Calculated properties

r2SCAN gives a Ga atom (bonded to 5 O; 3.48 Å from the defect) at an O vacancy holding two H (charge 0; as two H on metals; the missing O was bonded to 1 Ga and 2 Zn; nearest metals Zn at 1.5 Å, Zn at 2.7 Å, Zn at 2.8 Å, Zn at 3.5 Å and Ga at 3.5 Å) in am-InGaZnO4 (remark: such values missed their lab check; a learned potential made the glass; the structure isn't a minimum in HSE06; includes a lasting rearrangement of the glass) a ⁷¹Ga NMR quadrupolar coupling parameter C_Q of -13.3 MHz and an asymmetry parameter η of the electric field gradient tensor of 0.75.